Mo(CO)6 adsorbed on a full inhibitor layer of trichloro(propyl)silane (bound by Si(nPr)Cl3 + H* → SiC3H7Cl2* + HCl; 2.6 per nm²), less one molecule per cell, on amorphous Si3N4 with 4.3×10¹⁴ cm⁻² NH2 and 4.3×10¹⁴ cm⁻² NH (1.16 nm² of surface per supercell) was studied in rev-vdW-DF2//r2SCAN+rVV10 (remark: not checked against measurements; one patch of a glass that a learned potential made; the slab has a lower form), where its molecular ΔE_ads (negative for binding) equals -0.44 eV. Within RPBE//r2SCAN+rVV10, a full inhibitor layer of methanesulfonic acid (bound by MeSO3H → CH3SO3* + ½ H2) on bare (110) face of molybdenum (1.54 nm² supercell, coverage of 5.9 molecules/nm²) (remark: r2SCAN+rVV10 missed its lab check on layers' densities and losses) is found to have a mean ΔEr per molecule of -0.84 eV and a re-adsorption reaction energy of the least strongly bound molecule of 0.24 eV. Al substitution for Si at the Σ11 (113)[1-10] symmetric tilt GB in fluorite NiSi2 (areal solute density 1/0.72 nm⁻²) was studied in r2SCAN (remark: not checked against measurements), where its change in ideal work of separation per segregant atom, Rice-Wang thermodynamic model, segregant remaining at its as-fractured site (negative if embrittling) equals 0.57 eV, its areal change in separation energy caused by the solute, with no solute rearrangement to other sites on the fracture surface equals 0.13 J/m2 and its E(solute at its as-cleaved free-surface site) − E(solute substituted in bulk NiSi2) equals 0.70 eV. gas-phase Si(SH)3⁺ production via e⁻ + Si(SH)4 → Si(SH)3⁺ + SH + 2e⁻ was studied in CCSD(T)//ωB97X-D3(BJ) (remark: not checked against measurements), where its thermochemical threshold at 0 K equals 10.36 eV. The reaction [C4H7O2]* + Ru(tmm)(CO)3 → [C4H7O2]Ru(tmm)(CO)2* + CO (Ru(tmm)(CO)3 = tricarbonyl(trimethylenemethane)ruthenium) at a full inhibitor layer of butanoic acid (bound by nPrCOOH + OH* → C4H7O2* + H2O; 3.4 per nm²) on amorphous SiO2 surface bearing 4.1 OH groups per nm² (surface cell area 1.45 nm², p = 10 Pa) was studied in transition-state theory on optB88-vdW//r2SCAN+rVV10 (remark: not checked against measurements; an unconfirmed saddle; one patch of a glass that a learned potential made; the slab has a lower form; with estimated vibrations), where its log₁₀ of the net reaction rate per surface site (s⁻¹) at 150 °C, side reactions ignored equals -14.0, its log₁₀ of the net reaction rate per surface site (s⁻¹) at 250 °C, side reactions ignored equals -11.7 and its log₁₀ of the net reaction rate per surface site (s⁻¹) at 350 °C, side reactions ignored equals -10.0. Within PBE0-D3(BJ)/SMD//B3LYP-D4, the aqueous cleavage of the Si-Si bond of SiH(OSiH3)(SiH3)-SiH3 (a cluster model of silicon's native oxide) by OH⁻ (3 further explicit waters, etchant at 1 mol/L, associative path) (remark: this method missed its lab check) is found to have a Gibbs free energy of the reactant complex relative to the separated reactants at 25 °C of 33.6 kJ mol⁻¹, a Gibbs free energy of the first intermediate (adduct) relative to the separated reactants at 25 °C of 14.7 kJ mol⁻¹, a free energy of the second transition state (Si–Si bond breaking) with respect to the isolated reactants at 25 °C of 27.8 kJ mol⁻¹, a free energy of intermediate 2, with the bond cleaved and a new group on the centre, relative to the isolated reactants at 25 °C of 9.4 kJ mol⁻¹, a free energy of the H-transfer transition state TS3 relative to the isolated reactants at 25 °C of 8.1 kJ mol⁻¹ and a product-complex free energy at 25 °C, referenced to the free reactants of -83.8 kJ mol⁻¹. Within HSE06, a Ga vacancy defect in beta-gallium oxide (charge -2, spin 1/2, on the Ga site with 4 O at a mean 1.84 Å, about Cs symmetry, nucleus: Ga with 6 O at 1.91 to 2.11 Å, 1.98 Å from the atom with the most spin, mean of 2 alike) (remark: the state is in doubt; the isotropic part lacks core polarization) is found to have a principal value of A(⁶⁹Ga) closest to zero of -83.0 MHz, a ⁶⁹Ga A-tensor eigenvalue of intermediate magnitude of -83.5 MHz and a principal value of A(⁶⁹Ga) with the greatest magnitude of -85.3 MHz. F/InP(110) with 5.4 F atoms nm⁻² adsorbed on the originally clean surface (periodic surface cell, 1.47 nm² in area) was studied in r2SCAN+rVV10 (remark: a rebuilt layer, which a real surface needn't reach), where its back bonds broken per computational cell equals 3. a free pair of neutral indium and xenon atoms (lowest state found, referenced to the free atoms) was studied in scalar-relativistic CCSD(T) (remark: not checked against measurements), where its interaction energy ΔE_int at 0.45 Å equals 4882.2 eV, its interaction energy ΔE_int at 0.5 Å equals 3619.1 eV, its interaction energy ΔE_int at 0.7 Å equals 1208.9 eV, its interaction energy ΔE_int at 0.9 Å equals 490.3 eV, its interaction energy ΔE_int at 1 Å equals 313.4 eV and its interaction energy ΔE_int at 1.1 Å equals 203.2 eV. Within ωB97M-V/SMD//B3LYP-D4, the second transition state in the aqueous cleavage of the Si-O bond of Si(OH)3-OTi(OH)3 (a cluster model of a silicate of Ti) by HF with H3O⁺ (3 further explicit waters, etchant at 1 mol/L, its parts already together, associative path; at this point: H transfer) is found to have a Si–O(leaving group) Wiberg bond index of 0.58, an IAO partial charge of the central Si of 1.93 e and an IAO partial charge of the leaving oxygen atom of -0.82 e. Within r2SCAN, zinc and hafnium co-doped GaN, hexagonal BN-like polymorph with planarity enforced, 25% and 25% of cation sites respectively (fully relaxed Ga24Zn12Hf12N48 supercell, one special quasi-random structure) (remark: not checked against measurements) is found to have a ΔE vs. wurtzite (B4) of 201.0 meV per formula unit. The reaction Hf(OiPr)4 → C12H27HfO4* + H* (by C-H scission; Hf(OiPr)4 = tetraisopropoxohafnium) on clean (001) surface of C54-type TiSi2 (1.57 nm² of surface per supercell) was studied in rev-vdW-DF2//r2SCAN+rVV10 (remark: r2SCAN+rVV10 missed its lab check on barriers; includes a rearrangement of the surface; the slab has a lower form), where its barrier height measured from the adsorbed state equals 1.06 eV. Within PBEsol + Kubo-Greenwood, randomly placed Al vacancies in NiAl [Pm-3m] (6.1 per 100 lattice sites, or 12% of the Al sites, atoms at rest, averaged over directions) (remark: not checked against measurements) is found to have a residual (zero-temperature) resistivity of 22.2 uOhm cm and a residual resistivity per unit defect concentration of 3.6 μΩ cm per % of sites. Co on the Al site at the Σ3 (112)[1-10] symmetric tilt grain boundary of CsCl-type RuAl (4.59 solute atoms/nm²) was studied in LDA + Landauer transport (remark: the same calculation in r2SCAN missed its lab check on pure metals' clean boundaries; what a magnetic solute adds depends strongly on the functional; may not be converged), where its excess specific resistance relative to the clean boundary equals 0.82 fΩ m², its RA equals 1.44 fΩ m², its mean electron reflectivity equals 66.3 % and its Landauer conductance per unit cross-sectional area equals 0.4610 ×10¹⁵ S/m². Interstitial Ta in diamond cubic Si [Fd-3m] (charge +1, spin 1, about C3v symmetry, nucleus: Si with 4 Si at 2.33 to 2.36 Å, 4.82 Å from the atom with the most spin, mean of 3 alike) was studied in HSE06 (remark: the ground state is unsure; sensitive to the k-mesh), where its ∫(ρ↑ − ρ↓) dV over the atom's Voronoi cell equals 0.025 electrons, its s-projected spin magnetization within the atom's PAW sphere equals 0.004 electrons, its spin-up minus spin-down p occupation in the atom's PAW sphere equals 0.008 electrons and its d contribution to the site's PAW-sphere spin magnetisation equals 0.002 electrons. Within r2SCAN+rVV10, the reaction Si-N + NH3 → Si-NH2 + H-N of one molecule with one Si-N bond in amorphous Si46N32C26H28 (SiCN:H, [H] = 21 at.%) (for one typical Si–N bond of length 1.81 Å, Si bound to 3 N and 1 C, departing N bound to 3 Si, Si–N–Si angles of 113° and 121° to this bond) (remark: the glass is a bond-switching model; this glass's gap and easiest reactions may be those of defects; the search may have missed a lower form) is found to have a calculated transition-state band gap at Γ of 2.81 eV. a single SnSe2 sheet on a polar monolayer Ga2Se3 substrate of the α-In2Se3 structure type ((1×1) on (1×1), polar sheet strained to be commensurate, its out-of-plane polarisation away from the SnSe2 stacked on its six-fold coordinated side) was studied in r2SCAN+rVV10 (remark: not checked against measurements), where its interlayer cohesive energy equals 16.61 meV/Å^2, its spacing of the atomic planes bounding the van der Waals gap equals 3.130 Å and its electron transfer to SnSe2 from the polar layer equals 0.44 ×10¹² cm⁻². the gas-phase reaction Nb(OiPr)5 → Nb(OH)(OiPr)4 + propene was studied in PBE0-D3(BJ), where its imaginary frequency of the transition state (absolute value) equals 998 cm^-1, its RTS(C-H) for bond breaking equals 1.208 Å, its RTS(O-C) for bond breaking equals 2.338 Å and its dTS(O-H), forming bond equals 1.567 Å. substoichiometric polar Pca2_1 HfO2 with uncompensated oxygen vacancies occupying 1.56% of the O sublattice (Hf32O63 supercell, +2% biaxial strain in the (111) film plane) was studied in r2SCAN+rVV10 (remark: not checked against measurements), where its lattice constant a equals 5.276 Å, its lattice constant b equals 5.060 Å and its c-axis lattice parameter equals 5.070 Å. the gas-phase abstraction Ru(EtCp)2 + OH → Ru(cyclo[C(CHCH3)CHCHCHCH])(EtCp) + H2O was studied in r2SCAN-D4//ωB97X-D3(BJ) (remark: the same calculation in ωB97M-V missed its lab check on transition metals' reaction enthalpies), where its enthalpy of reaction at 298 K equals -126.9 kJ mol⁻¹. The band of the antisymmetric Hf-O stretch of OH bonded to two Hf (one mode per cell) on amorphous HfO2 slab bearing 6.7 OH per square nanometer of surface (computational cell 1.2 nm² in area) was studied in r2SCAN+rVV10 (remark: not checked against measurements; one small patch, and a learned potential made the glass; less sure, as it couples to atoms that were held), where its IR intensity per cell with the field normal to the surface equals 8.1 km/mol. a free pair of neutral magnesium and palladium atoms (different orbitals for different spins, lowest state found) was studied in scalar-relativistic ωB97M-V (remark: unlike r2SCAN's), where its net number of unpaired electrons at 0.45 Å equals 0.00. Within r2SCAN+rVV10, one Ar atom in a-SiC:H (42 at.% H, Si40C44H60) (at rest in the lowest-energy site of one cell, centered 2.46 Å from the nearest atom of the pristine glass, shortest contact Ar–H 2.56 Å) (remark: the glass is a bond-switching model) is found to have a highest harmonic frequency of the guest (host atoms fixed) of 130 cm^-1, a 2nd highest harmonic eigenfrequency of the guest with the glass immobilised of 60 cm^-1 and a guest harm. vib. freq. (3rd highest, glass fixed) of 20 cm^-1. Within HSE06 ΔSCF on r2SCAN geometries, an O atom (of a hydroxyl; neighbours In at 2.04 Å (which has 5 O), In at 2.16 Å (6 O); H at 0.984 Å; 0.98 Å from the defect) at interstitial H (charge -1; as a hydroxyl; nearest metals In at 2.6 Å, In at 2.7 Å, In at 2.9 Å, In at 2.9 Å and Ga at 3.2 Å) in amorphous In-Ga-Zn oxide (In:Ga:Zn = 3:2:1) (remark: a learned potential made the glass; it may ionize in a larger cell; metals trap two of the electrons, and in HSE06 such forms are almost never as stable as charge +1; without the cell's charged background, about 0.2 eV higher per unit of positive charge) is found to have a ΔBE(O 1s) relative to the O mean in the defect-free film of 1.30 eV.